Simulation summary

At the WC level, Cu2Al (001) (I41/amd) (22.2 Å thin film) shows a density of states within about 0.2 eV of the Fermi level of 0.291 states/eV per atom.
At the r2SCAN meta-GGA level, BaRhZn2 (11-20) (R3m) (4.4 Å thin film) shows a density of states within about 0.2 eV of the Fermi level of 0.364 states/eV per atom.
At the r2SCAN meta-GGA level, LaNi2In (10-10) (P63/mmc) (11.5 Å thin film) shows a density of states within about 0.2 eV of the Fermi level of 0.753 states/eV per atom.
At the r2SCAN+SOC level, RhCuSe4 (P2/m) shows a density of states within about 0.2 eV of the Fermi level of 0.156 states/eV per atom.
At the r2SCAN meta-GGA level, Hf4GeC2P (P-6m2) shows a density of states within about 0.2 eV of the Fermi level of 0.291 states/eV per atom.
According to r2SCAN meta-GGA, the (0001) surface of FeCu2Al4 (R-3m) (19.7 Å film) has a density of states within about 0.2 eV of the Fermi level of 0.340 states/eV per atom, a spin polarisation near the Fermi level of 18.79 % and a largest spin moment on one atom of 1.402 μB.
According to HSE06 hybrid DFT, VMo4GeSi2 (101) (I4/mcm) (6.5 Å thin film) has a density of states within about 0.2 eV of the Fermi level of 0.459 states/eV per atom.
According to r2SCAN+D3(BJ), the (100) surface of Pt4CuSn (C2/m) (8.8 Å film) has a density of states within about 0.2 eV of the Fermi level of 0.646 states/eV per atom.
At the HSE06 hybrid DFT level, a (110) film of Ag3Cu (about 8 Å thick ({100} on the underlying cubic axes), with Zn for the outermost Ag) (remark: doubtful) shows a density of states within about 0.2 eV of the Fermi level of 0.221 states/eV per atom.
At the DFT (PBEsol) level, a (001)-oriented film of Li2CuSn2 (~10 Å thick, outermost Li replaced by In) (remark: doubtful) shows a density of states within about 0.2 eV of the Fermi level of 0.427 states/eV per atom.
According to r2SCAN meta-GGA, a (10-10)-oriented film of GdLa2O3 (about 9 Å thick, orientation given in the ordered crystal's axes, with lutetium in place of the outermost lanthanum) has a density of states within about 0.2 eV of the Fermi level of 0.265 states/eV per atom, a spin polarisation near the Fermi level of -19.03 % and a largest spin moment on one atom of 6.970 μB.
At the r2SCAN+D3(BJ) level, a sheet of NbSe5 (Cmcm) (2 layers) shows a density of states within about 0.2 eV of the Fermi level of 0.299 states/eV per atom.